DFT results

compound	space group	case	functional	remark	result
Ba2Bi2O5	Ima2	-4.5% biaxial strain in the (001) plane, other dimensions held	HSE	-	mean distance to the nearest neighbour 2.180 Å; shortest distance from Bi to its first shell of neighbours 2.026 Å
FeCo4Pt	P6/mmm	+3% shear strain between [0001] and [11-20]	GGA-PBEsol	-	net moment 1.6 μB per atom
ScBi3Sb2Te9	P3m1	-	r²SCAN	-	calculated band gap 0.5 eV
V8Ga4BC3	R3m	-1.6% biaxial strain in the (0001) plane	r²SCAN	-	volume 12 Å³ per atom
CdHfN2	P3m1	-	PET-OMAD-S+D3(BJ) (machine-learned potential)	without LO-TO splitting	top optical phonon 680 cm⁻¹
YLuFe2In4	Amm2	-	HSE	-	calculated band gap 0.0 eV
Ti3Te4	R-3	-1% biaxial strain in the (0001) plane	GGA-PBEsol	-	energy relative to the unstrained cell 0.417 meV/atom; mean in-plane stress, positive in tension -0.219 GPa
Cd3ZnS3Te	P3m1	+2% uniaxial strain along [11-20]	GGA-PBEsol	-	volume 26 Å³ per atom